## KLiSO4 (P63), N substituting for O (2-fold site), 1 in 24
SevenNet-0 (machine-learned potential) results
substitution energy E_sub: 4.50 eV

## Ni5Ta (Cmmm, no. 65), Ti(Ta) center, on 1 of 6 sublattice sites
GGA-PBEsol results
substitution energy E_sub: -0.39 eV

## eta-carbide-type Cu2Ti4O, Cr(Ti) center (6-fold site), on 1 of 16 sublattice sites
HSE06 hybrid DFT results
remark: doubtful
substitution energy E_sub: 1.47 eV

## V3Ag2S6Te (P-62m, no. 189), Cu(Ag) center, on 1 of 6 sublattice sites
OFR2 results
remark: doubtful: it includes the strain energy of another functional's geometry
substitution energy E_sub: 0.44 eV

## Sn2S3Te (P3m1, no. 156), Ge(Sn) center (next to 3 S and 3 Te), on 1 of 8 sublattice sites
r2SCAN+D3(BJ) results
substitution energy E_sub: 0.65 eV

## Cu4IrNb (F-43m, no. 216), Pd(Cu) center, on 1 of 16 sublattice sites
PET-OMat-S (machine-learned potential) results
substitution energy E_sub: 0.25 eV

## NiTb2As2 (P63/mmc, no. 194), Cu(Ni) center, on 1 of 6 sublattice sites
MACE-MPA-0 (machine-learned potential) results
substitution energy E_sub: 0.34 eV

## D022 Pd3Ta (I4/mmm, no. 139), Al(Ta) center, on 1 of 9 sublattice sites
r2SCAN meta-GGA results
substitution energy E_sub: -0.52 eV